First-principles data

Compound  Space group  Case  Functional  Result
Sc₄Sn₂C  I4/mmm  -  PBEsol  volumetric mass density 4.96 g/cc; Fermi-level density of states 0.09 per eV per atom
orthorhombic aluminium tungstate  -  -  NEVPT2  ⁴A2→⁴T2 transition energy of Cr³⁺ 2.07 eV; position of the Cr³⁺ ⁴T_1(⁴F) absorption band 3.09 eV
HO–Si–CH2–Si–Cl dimers  -  -  Quantum ESPRESSO (PBE, equivalent core)  ΔBE(Si 2p, right atom) 0.89 eV
Na₂CdCl₄  Pbam  -  HSE06  calculated band gap Eg 5.15 eV
La4Cu4O4Se3S  P4mm  -  r2SCAN  volumetric mass density 6.65 g/cc; formation energy ΔEcp relative to the most competing phases 0 meV per atom; E_coh per atom 5.56 eV per atom
Si: the Si(001) surface with 1 N, 2 O and 2 H added, structure 5270a7  -  -  Ours   (PBEsol)  net change in energy since the start -0.57 eV
H–Si–CH2–Si(NH)(O)–OCH3 dimers at −1% strain  -  -  PBE  destabilization energy from strain and crowding 1.43 eV per dimer; ionisation energy 3.05 eV
+2%-strained (111)-oriented diamond with a mixed 2:1 hydrogen/fluorine termination  -  -  VASP (PBE)  energy change upon grafting 0.272 eV per site; Eea 1.13 eV
spinel zinc cobaltite  -  (100) slab, non-spin-polarized  r2SCAN  E_vac − E_VBM 5.11 eV
BiHg₂Hf₄N₃  P-6m2  -  r2SCAN  heat of formation -1.06 eV per atom
NaSbSe₂  C2/c  -  r2SCAN+rVV10  magnetic moment per atom 0.00 μB per atom
Tl in Cu at 200 °C  -  -  Ours   (LDA)  impurity–vacancy binding energy 0.479 eV; impurity–vacancy exchange barrier 0.316 eV; relaxation volume of the solute 11.8 Å^3; base-10 logarithm of the solute diffusivity D in cm²/s -20.52
PbBi₂O₆  P312  -  r2SCAN+rVV10  magnetic moment per atom 0.00 μB per atom
Li₂GeTeO₆  R3  -  r2SCAN  shallow-donor binding energy in the hydrogenic effective-mass approximation 108.46 meV; effective donor Bohr radius aD 6.7 angstrom; static relative permittivity εr screening a point charge 10.0
molybdenum dioxydichloride (MoO₂Cl₂)  Cc  (100) slab  HSE06, with the vacuum from r2SCAN+rVV10  HSE06 ionization potential 8.87 eV; HSE06 electron affinity of the most stable surface 5.71 eV
RbLi₂Sb  Fm-3m  (111) slab  r2SCAN+rVV10  E_vac − E_VBM 1.66 eV
TlPb₂BrCl₆  P2₁/m  -  HSE06  calculated smallest valence-to-conduction band separation at the same k-point 2.51 eV
silicon grown at 1200 °C with gallium and phosphorus doping concentrations of 10^20 and 10^19.3 cm⁻³  -  -  VASP (PBEsol with hybrid band edges)  log10 of the p-type carrier density in 1/cm³ 19.90; log₁₀(solubility/cm⁻³) 20.10; supersaturation expressed as a chemical potential difference -0.0665 eV
LiBaIn₂I₅  Cmc2₁  -  r2SCAN+rVV10  heat of formation -1.20 eV per atom
950 °C-grown GaP + 37% GaAs alloy (anion share 0.4, Be dopant at 10^19.15 atoms/cm³)  -  -  HSE (33% exact exchange) defect and phase energies in mass action  supersaturation expressed as a chemical potential difference -0.214 eV
lithium zinc chloride (Li₂ZnCl₄)  I-42m  -  r2SCAN  heat of formation -1.77 eV per atom
LiSr₂Cu₃Se₄  P2₁/m  hydrogen interstitial  the study of a defect (r2SCAN+rVV10, against HSE06's band edges)  mid-gap defect formation energy in the most favourable chemical-potential limit 1.86 eV; formation energy of H_i⁺ at the VBM 1.54 eV
HgMnO₃  R-3c  -  a learned potential, on a structure that the potential relaxed and DFT didn't  V_MLIP (MLIP-relaxed geometry, not DFT-relaxed) 10.47 Å³/atom; formation energy from a machine-learning potential on its own relaxed structure without DFT relaxation -1.193 eV per atom; MLIP energy above competing phases (MLIP-relaxed structure, no DFT relaxation) 104 meV per atom
BaBe3O4H2  Ama2  -  r2SCAN  cell volume per atom 8.8 Å³/atom